First-principles data

Task: estimate the HSE06 on r²SCAN geometries result for an O atom (bonded to 1 In and 4 Zn; 3.44 Å from the defect) at an O vacancy holding one H (charge +1; as H on metal; the missing O was bonded to 2 In and 1 Zn; nearest metals Zn at 1.8 Å, In at 2.1 Å, In at 2.1 Å, Ga at 3.3 Å and Zn at 3.5 Å) in amorphous phase of InGaZnO₄ (3 K/ps quench) (remark: such values missed their lab check; a learned potential made the glass).
Answer: C_Q(¹⁷O) -2.38 MHz